First-principles data

formula  symmetry  case  functional  result
ordered Ba<sub>0.5</sub>Sr<sub>0.5</sub>O<sub>2</sub>  Pmmn, no. 59  (2,2) superlattice  DFT (PBEsol)  total (electronic + ionic) dielectric constant 11.3
ordered WS<sub>1.5</sub>Te<sub>0.5</sub>  P3m1, no. 156  -1% [11-20] uniaxial strain  r²SCAN+rVV10  E<sub>strained</sub> − E<sub>unstrained</sub> 1.363 meV/atom; uniaxial stress (tension positive) -2.237 GPa
Mn<sub>2</sub>CaO<sub>8</sub>  P-3m1, no. 164  -  PET-OMat-S+D3(BJ) (machine-learned potential)  volume 14.9 Å³/atom
MgO  Pm-3m  -  DFT (LDA)  relative energy E<sub>rel</sub> (reference: P63/mmc structure) 610.5 meV/atom